First-principles data

Task: estimate the ωB97M-V/C-PCM//B3LYP-D4 result for the aqueous cleavage of the Si-O bond of Si((CH2)3NH2)(OH)2-OSiH3 (a cluster model of a low-k film or a silane's monolayer) by HF2⁻ (3 further explicit waters, etchant at 1 mol/L, associative path) (remark: this method missed its lab check).
Answer: maximum Gibbs energy rise from the reactants or any minimum to a later transition state at 25 °C 47.7 kJ/mol and base-10 logarithm of the per-bond Eyring rate in s⁻¹ at 25 °C and an etchant concentration of 1 mol L⁻¹ 4.4

Task: estimate the RPBE//rev-vdW-DF2 result for Ti(NH)Br* → TiNBr* + H* on N/Ti-terminated TiN(100) (remark: this method puts whole depositions too far uphill).
Answer: reaction energy with each species adsorbed separately 0.86 eV

Task: estimate the r²SCAN result for an O atom (bonded to 3 In at 2.02 to 2.17 Å) in glassy In2O3 (defect-free, quenched sample 2) (remark: such values missed their lab check; a learned potential made the glass; the sign means little, as η is near 1).
Answer: nuclear quadrupole coupling constant C_Q of ¹⁷O 4.23 MHz and quadrupole asymmetry parameter η 0.99

Q: What does r²SCAN give for a Ga atom (bonded to 5 O at 1.85 to 1.97 Å) in amorphous Ga-Zn-O with Ga:Zn = 1:1 (defect-free, quenched sample 2) (remark: such values missed their lab check; a learned potential made the glass)?
A: The ⁷¹Ga quadrupolar coupling constant C_Q is 23.3 MHz and the quadrupole asymmetry parameter η is 0.20.

Q: What does r²SCAN give for B-doped wurtzite AlN with B on 16.7% of cation sites ((0001) film at +1% biaxial strain, one quasi-random Al40B8N48 cell, single domain) (remark: not checked against measurements)?
A: The 33 component of the piezoelectric stress tensor e is 1.46 C m⁻², the 31 component of the piezoelectric stress tensor e is -0.37 C m⁻², the 15 component of the piezoelectric stress tensor e is 0.05 C m⁻² and the piezoelectric stress constant e31,f of a clamped thin film is -0.81 C m⁻².

Q: What does PBEsol on r2SCAN+rVV10 geometries give for a (111) superlattice of perovskite SrTiO3 and BaTiO3 (1 and 3 cation planes in turn, stress-free, space group R3m, pseudocubic axes a ≤ b ≤ c) (remark: this method missed its lab check)?
A: The aa component of the electronic dielectric tensor is 6.03, the high-frequency relative permittivity ε∞ in the b direction is 6.03 and the high-frequency dielectric constant along c is 6.05.

Q: What does ωB97M-V//ωB97X-D3(BJ) give for the gas-phase dissociation SeH(SiMe3)⁺ → Se(SiMe3) + H⁺ (remark: not checked against measurements)?
A: The dissociation energy D_0 is 8.22 eV.

Q: What does rev-vdW-DF2//r2SCAN+rVV10 give for the reaction Ni* + F* + Al(CH3)3(g) → Ni(CH3)* + AlF(CH3)2(g) at a top Ni atom (originally bonded to 5 F) on NiF2(110) (1.20 nm² cell) (remark: not checked against measurements)?
A: The energy change on ligand uptake is -0.27 eV.

Task: estimate the r2SCAN+rVV10 result for a top Zr atom (originally bonded to already come out onto the surface, 6.4 Å from its site, and has 6 F) carrying 1 Br (the surface has 1 F fewer) on fluorinated m-ZrO2(-111) with 18.0 F/nm² (in a rebuilt form of the surface, 1.33 nm² cell) (remark: a state may be metastable; the surface has many rebuilt forms, and lower ones may exist; the surface is metastable, as it has a lower form).
Answer: atoms-in-molecules (AIM) Bader charge of Zr 2.71 e, displacement of the Zr atom away from the surface 0.00 angstrom, minimum Zr-surface bond length 2.20 angstrom and Nb(Zr–surface), remaining 3

Task: estimate the r²SCAN result for magnesium substituting for silicon in 4H-silicon carbide in No. 186 (on the quasi-cubic site of Si, net spin 2 μB at charge 0 and 1 μB at charge -1) (remark: such barriers missed their lab check, and real ones can be far lower).
Answer: ΔEb for h⁺ capture (Marcus), initial charge state -1 0.06 eV

Q: What does r2SCAN+rVV10//rev-vdW-DF2 give for atomic H adsorbed on Ru(0001) precovered with 9.8 O per nm² (1.02 nm² cell) (remark: the same calculation in rev-vdW-DF2 missed its lab check on clean surfaces)?
A: The formation energy E_f with respect to gaseous H2 is -0.30 eV and the shift in adsorption energy vs. the clean surface (positive if weaker) is 0.42 eV.

Q: What does r2SCAN + transition-state theory give for an O vacancy occupied by two H in amorphous In-Ga-Zn oxide with In:Ga:Zn = 2:3:1 (mean over sites) (remark: a learned potential made the glass; not checked against measurements; in r2SCAN it would probably ionise first at some sites)?
A: The log10(rate/s⁻¹) at T = 100 °C, metal-bound H hopping to another metal by the lowest-barrier path, charge 0 is -1.5, the log10(rate/s⁻¹) at T = 250 °C, metal-bound H hopping to another metal by the lowest-barrier path, charge 0 is 2.6 and the log10(rate/s⁻¹) at T = 400 °C, metal-bound H hopping to another metal by the lowest-barrier path, charge 0 is 4.9.

Q: What does r2SCAN with half a core hole give for an O atom (neighbours Ga at 1.82 Å (which has 5 O), Zn at 1.87 Å (4 O), Zn at 1.95 Å (5 O)) in amorphous indium gallium zinc oxide with an atomic ratio of In:Ga:Zn = 2:1:2 (defect-free, quenched sample 2, 1 eV broadening, energy scale calibrated to ZnO's measured peak) (remark: not checked against measurements; a learned potential made the glass)?
A: The O K-edge absorption intensity at the top of peak 1 of 4 (as a cross section) is 0.88 Mb, the cross section at the 2nd of 4 maxima in the O K-edge NEXAFS is 1.28 Mb, the O K-edge XANES peak cross-section (peak 3 of 4) is 0.72 Mb and the O K-edge XAS peak cross-section (peak 4 of 4) is 0.53 Mb.

Task: estimate the optB88-vdW//rev-vdW-DF2 result for atomic O adsorbed on Si-terminated tetragonal WSi2(112) (remark: the same calculation in rev-vdW-DF2 missed its lab check; the surface itself rearranges).
Answer: reaction energy of formation from gaseous H2O and gaseous H2 -1.07 eV

Q: What does r2SCAN with a full core hole give for an O atom (neighbours Ga at 1.84 Å (which has 4 O), In at 2.08 Å (6 O), In at 2.23 Å (7 O), In at 2.37 Å (6 O)) in amorphous In-Ga oxide (In:Ga = 1:1) (defect-free, quenched sample 4, 1 eV broadening, energy scale calibrated to ZnO's measured peak) (remark: not checked against measurements; a learned potential made the glass)?
A: The O K-edge absorption intensity at the top of peak 1 of 2 (as a cross section) is 0.86 Mb and the cross section at the 2nd of 2 maxima in the O K-edge NEXAFS is 1.01 Mb.

Task: estimate the DD-r2SCAN result for interstitial H in beta-Si3N4 in P63/m (net spin 1 μB at charge 0 and 0 μB at charge -1, in a metastable form at charge 0) (remark: one charge is never the lowest (negative U); such values missed their lab check).
Answer: emission FWHM at 0 K for electron capture in charge state 0 0.87 eV and 0 K emission peak width (FWHM) for capture of a VBM hole by the -1 charge state 0.71 eV